With DFT (PBEsol), we obtain for HfTiZr2Ni2Si6 (space group Cm) an E$_{form}$ of -0.53 eV/atom.